DFT results

compound  functional  barrier height for holes going from the film to the substrate [eV]  barrier height for electrons going from the substrate to the film [eV]
monoclinic Ag2SiS3(10-1)/trigonal SnS2(0001) heterointerface  r2SCAN+rVV10 with HSE06 band edges  1.25  1.47
tetragonal BaHI(001)/SnSe(010) (Cmcm) heterointerface  r2SCAN+rVV10 with HSE06 band edges  -1.73  1.27